rev-vdW-DF2 gives an antiparallel bilayer of MoSe2 on WSe2 midway between AbA BaB and AbA CbC stacking (stacking listed bottom to top, anions in uppercase, strained to a common in-plane lattice constant, symmetric dual-gate doping, electronic temperature 300 K, fixed atomic positions) (remark: not checked against measurements) an electronic free energy relative to AbA BaB stacking with 3×10¹³ holes per cm² of 26.94 meV per unit cell, an electronic free energy relative to AbA BaB stacking with 1×10¹³ holes per cm² of 26.39 meV per unit cell, an electronic free energy relative to AbA BaB stacking with 0.3×10¹³ holes per cm² of 26.14 meV per unit cell, an electronic free energy relative to AbA BaB stacking with no carriers of 26.03 meV per unit cell, an electronic free energy relative to AbA BaB stacking with 0.3×10¹³ electrons per cm² of 26.10 meV per unit cell and an electronic free energy relative to AbA BaB stacking with 1×10¹³ electrons per cm² of 26.23 meV per unit cell.

LDA gives a MoS2–WS2 bilayer stacked AbA–CbC with the upper WS2 layer rotated in plane by 180° (stacking listed bottom to top, anions in uppercase, strained to a common in-plane lattice constant, symmetric dual-gate doping, electronic temperature 300 K, fixed atomic positions) (remark: not checked against measurements) an electronic free energy relative to AbA BaB stacking with 3×10¹³ holes per cm² of 28.47 meV per unit cell, an electronic free energy relative to AbA BaB stacking with 1×10¹³ holes per cm² of 27.95 meV per unit cell, an electronic free energy relative to AbA BaB stacking with 0.3×10¹³ holes per cm² of 27.69 meV per unit cell, an electronic free energy relative to AbA BaB stacking with no carriers of 27.58 meV per unit cell, an electronic free energy relative to AbA BaB stacking with 0.3×10¹³ electrons per cm² of 27.71 meV per unit cell and an electronic free energy relative to AbA BaB stacking with 1×10¹³ electrons per cm² of 28.02 meV per unit cell.